| crystal | symmetry | method | remark | result |
|---|---|---|---|---|
| Cs3MnO3 | P-1 | r²SCAN+U | - | elastic shear modulus 12.3 GPa; modulus of elasticity in tension 32.5 GPa; Poisson ratio 0.32; ρ_calc 5.02 g/cm3; bulk modulus of elasticity 27.3 GPa; universal elastic anisotropy (AU) 2.0 |
| orthorhombic Ba₃Au₄Ga₄ | Immm | r²SCAN | - | N(EF) 0.62 per eV per atom |
| rhombohedral La₆RuRh₂Ir | R3 | r²SCAN | - | mean net atomic charge of La from Bader analysis 1.16 e; mean net atomic charge of Ru from Bader analysis -1.73 e; mean net atomic charge of Rh from Bader analysis -1.65 e; mean net atomic charge of Ir from Bader analysis -1.90 e |
| cubic Sc₄Rh₇Si₆ | Im3̄m | r²SCAN | - | closest Rh–Si contact distance 2.46 Å; closest Sc–Rh contact distance 2.83 Å |
| Tl3Cd2PaSe6 | C2/m | r²SCAN+rVV10 | - | Pa 5f PDOS per atom integrated over occupied states 1.7; normalized first moment of the occupied Pa 5f projected density of states about the VBM -1.13 eV; Se 4p PDOS per atom integrated over occupied states 4.6; normalized first moment of the occupied Se 4p projected density of states about the VBM -2.05 eV |
| monoclinic BaSc₂F₈ | C2/m | r²SCAN | - | second-order elastic constant C44 49.5 GPa; second-order elastic constant C55 60.2 GPa; second-order elastic constant C66 13.4 GPa; second-order elastic constant C15 -1.6 GPa; second-order elastic constant C25 -22.9 GPa; second-order elastic constant C35 -16.0 GPa |
| La8GeSe4S3 | R-3m | r²SCAN+rVV10 | metallic, and in good metals electrons carry most of the heat | K/G 1.86; compressional wave velocity 4.65 km/s; S-wave velocity VS 2.61 km/s; average sound velocity 2.90 km/s; TD 286 K; κL,min 0.60 W/(m K) |
| tetragonal La₂MgAu₄Ge₃ | P4̄m2 | r²SCAN | - | second-order elastic constant C11 151 GPa; second-order elastic constant C12 49.3 GPa; second-order elastic constant C13 77.9 GPa; second-order elastic constant C33 129 GPa; second-order elastic constant C44 43.6 GPa; second-order elastic constant C66 36.3 GPa |
| C19H16ClNO | P-1 | r²SCAN+rVV10 | - | effective mass of electrons 2.40 mₑ |
| tetragonal MgIn₁₉ | P4/mmm | r²SCAN | - | unscreened free-electron (Drude) plasma energy 8.27 eV; minimum principal-axis bare plasma energy ħω_p,min 7.81 eV; lowest bulk plasmon energy 11.10 eV; Q_LSP (−ε′/ε″) at 633 nm 2.7; solar energy absorption of an opaque layer 10 %; visible light transmittance of a 10 nm film 14 % |
| orthorhombic YNi₅Ge₃ | Pnma | r²SCAN | - | N(EF) 0.45 per eV per atom |
| La6IrCl11 | C2/m | r²SCAN+rVV10 | - | ⟨V_Bader⟩(La) 22.1 Å^3; ⟨V_Bader⟩(Ir) 36.3 Å^3; ⟨V_Bader⟩(Cl) 29.0 Å^3 |